Calculations on BaSc$_2$Te$_4$ [Pnma] with r²SCAN yield a density of 5.40 g/cm³, an energy above competing phases of -23 meV/atom and a cohesive energy of 4.40 eV/atom.
With r²SCAN, we obtain for Sc$_3$ZrN$_3$ [I-43m] a density of 4.77 g/cm³, an energy above competing phases of 50 meV/atom, a cohesive energy of 6.41 eV/atom and a states at Fermi level of 0.35 per eV per atom.
With r²SCAN, we obtain for SmMgSb [I4/mmm] a density of 6.33 g/cm³, an energy above competing phases of 46 meV/atom and a states at Fermi level of 0.33 per eV per atom.
With HSE, we obtain for BeCo23O24 [P1] a density of 5.20 g/cm³ and an energy above competing phases of 11 meV/atom.
With r²SCAN, we obtain for CuNiO$_2$ [C2/m] a density of 6.72 g/cm³, an energy above competing phases of 21 meV/atom and a cohesive energy of 4.51 eV/atom.
With r²SCAN, we obtain for MgSiN$_2$ [R-3m] a density of 3.99 g/cm³, an energy above competing phases of 293 meV/atom and a cohesive energy of 5.06 eV/atom. In the lab, MgSiN2 (Pna21) shows a density of 3.12 g/cm³ (X-ray density, X-ray powder diffraction).
Calculations on NaSr$_3$SiS$_3$ [I-43m] with r²SCAN yield a density of 3.17 g/cm³, an energy above competing phases of 64 meV/atom and a cohesive energy of 4.30 eV/atom.
With r²SCAN, we obtain for Ti$_3$SnC [Cmcm] a density of 5.91 g/cm³, an energy above competing phases of -28 meV/atom, a cohesive energy of 5.69 eV/atom and a states at Fermi level of 0.54 per eV per atom.
With r²SCAN, we obtain for hexagonal NaSc2Mg2B6 [No. 187] a density of 2.70 g/cm³, an energy above competing phases of 33 meV/atom, a cohesive energy of 5.03 eV/atom and a states at Fermi level of 0.27 per eV per atom.
Calculations on Li$_4$Sr$_2$YAlSiN$_6$ [Cm] with r²SCAN yield a density of 3.73 g/cm³, an energy above competing phases of 66 meV/atom and a cohesive energy of 4.52 eV/atom.
With r²SCAN, we obtain for Zr(TeO3)2 [P21] a density of 4.99 g/cm³, an energy above competing phases of 17 meV/atom and a cohesive energy of 4.98 eV/atom.
With r²SCAN+rVV10, we obtain for Ag$_2$BeSiS$_4$ [Pc] a density of 4.17 g/cm³, an energy above competing phases of 7 meV/atom and a cohesive energy of 4.07 eV/atom.